Ca2NiB10 (space group Pbam)
functional: r²SCAN
shortest B–B distance: 1.67 Å
nearest-neighbour Ni–B distance: 2.07 Å
nearest-neighbour Ca–B distance: 2.85 Å

Hf7As4 (space group C2/m)
functional: r²SCAN
nearest-neighbour Hf–As distance: 2.63 Å

Pt2Te4Cl (space group R-3m)
functional: r2SCAN+rVV10
nearest-neighbour Pt–Te distance: 2.68 Å
nearest-neighbour Te–Cl distance: 3.19 Å

GeIr₂Mg₄Si (space group P6̄m2)
functional: r²SCAN
nearest-neighbour Ir–Ge distance: 2.44 Å
nearest-neighbour Ir–Si distance: 2.44 Å
nearest-neighbour Mg–Ir distance: 2.84 Å
shortest Mg–Mg distance: 2.84 Å

In₃MgY₄ (space group I4/mmm)
functional: r²SCAN
nearest-neighbour Y–In distance: 3.22 Å
nearest-neighbour Y–Mg distance: 3.26 Å

Ca₃InNi₈ (space group R3m)
functional: r²SCAN
shortest Ni–Ni distance: 2.44 Å
nearest-neighbour Ca–Ni distance: 2.86 Å
nearest-neighbour Ni–In distance: 2.89 Å

Ge₃InNi₄Sr₂ (space group P4̄m2)
functional: r²SCAN
nearest-neighbour Ni–Ge distance: 2.41 Å
nearest-neighbour Ni–In distance: 2.55 Å
nearest-neighbour Sr–Ni distance: 3.20 Å

NSiTi₃ (space group Cmcm)
functional: r²SCAN
nearest-neighbour Ti–N distance: 2.08 Å
nearest-neighbour Ti–Si distance: 2.56 Å

CrCuPd₆ (space group P4/mmm)
functional: r²SCAN
nearest-neighbour Pd–Cu distance: 2.72 Å
shortest Pd–Pd distance: 2.72 Å
nearest-neighbour Cr–Pd distance: 2.73 Å

InLa₆Sc (space group P4/mmm)
functional: r²SCAN
nearest-neighbour La–In distance: 3.61 Å
shortest La–La distance: 3.61 Å
nearest-neighbour La–Sc distance: 3.62 Å

GaSbSr₂Te₅ (space group Cmc2₁)
functional: r2SCAN+rVV10
nearest-neighbour Ga–Te distance: 2.59 Å
nearest-neighbour Sb–Te distance: 2.89 Å
nearest-neighbour Sr–Te distance: 3.33 Å

Hf3ZrAl8 (space group P3m1)
functional: r²SCAN
shortest Al–Al distance: 2.56 Å
nearest-neighbour Hf–Al distance: 3.07 Å
nearest-neighbour Zr–Al distance: 3.08 Å